First-principles data

An O atom (bonded to 3 Ga; 3.81 Å from the defect) at an O vacancy holding two H (charge +2; as one H on metal and a hydroxyl; the missing O was bonded to 3 Ga; nearest metals Ga at 1.9 Å, Ga at 2.3 Å, Ga at 2.5 Å, Ga at 2.7 Å and Ga at 2.9 Å) in amorphous Ga2O3 was studied in r2SCAN (remark: not checked against measurements; a learned potential made the glass; without the cell's charged background, about 0.2 eV higher per unit of positive charge; with the core hole its sign may differ), where its initial-state O 1s core-level binding energy shift relative to the O average in the defect-free film equals -0.22 eV and its initial-state O 1s core-level binding energy shift relative to the same atom in the defect-free structure equals -0.08 eV.

An O atom (bonded to 4 In; 2.47 Å from the defect) at interstitial H (charge -1; as H on metal; nearest metals Ga at 1.7 Å, In at 1.9 Å, Ga at 3.0 Å, In at 3.2 Å and In at 3.4 Å) in In-Ga-O in the amorphous phase (In:Ga at. ratio 2:1) was studied in r2SCAN (remark: not checked against measurements; a learned potential made the glass; the structure isn't a minimum in HSE06; usually not the lowest form at this charge; without the cell's charged background, about 0.2 eV higher per unit of positive charge; with the core hole its sign may differ), where its initial-state O 1s core-level binding energy shift relative to the O average in the defect-free film equals 0.02 eV and its initial-state O 1s core-level binding energy shift relative to the same atom in the defect-free structure equals -0.34 eV.